Simulation summary

- NaCaP (P-62m): PET-OMAD-S+D3(BJ) (machine-learned potential) elastic tensor component C44 39.38 GPa, Poisson's ratio νH in the Hill approximation 0.199, longitudinal wave velocity of the polycrystalline aggregate 6.275 km/s, polycrystalline transverse sound velocity 3.847 km/s, Debye temperature from elastic constants 458.3 K
- Ga-III: DFT-PBE elastic tensor component C44 8.46 GPa
- CaF2-type NiSi2: DFT-PBE elastic tensor component C44 69.55 GPa, Poisson's ratio νH in the Hill approximation 0.352, longitudinal wave velocity of the polycrystalline aggregate 6.615 km/s, polycrystalline transverse sound velocity 3.163 km/s, Debye temperature from elastic constants 445.4 K
- Hg6S5Se (P3m1): Stillinger-Weber (force field) elastic tensor component C44 20.89 GPa, Poisson's ratio νH in the Hill approximation 0.342, longitudinal wave velocity of the polycrystalline aggregate 3.513 km/s, polycrystalline transverse sound velocity 1.724 km/s, Debye temperature from elastic constants 195.6 K
- Zn2HfSnO6 (R3): MACE-MPA-0 (machine-learned potential) elastic tensor component C44 78.18 GPa, Poisson's ratio νH in the Hill approximation 0.249, longitudinal wave velocity of the polycrystalline aggregate 5.687 km/s, polycrystalline transverse sound velocity 3.287 km/s, Debye temperature from elastic constants 475.6 K
- BiSbSe3 (R3m): PET-MAD-S 1.6+D3(BJ) (machine-learned potential) elastic tensor component C44 21.84 GPa
- WZr3Te8 (P-6m2): rVV10 (remark: doubtful: differences from other cells or methods may come from unequal k-meshes, smearings or other settings) elastic tensor component C44 6.30 GPa
- Cu2PF (P-4m2): vdW-DF-cx (remark: doubtful: it relaxed to a cell whose proportions differ from the given one's by over 8%) elastic tensor component C44 -0.83 GPa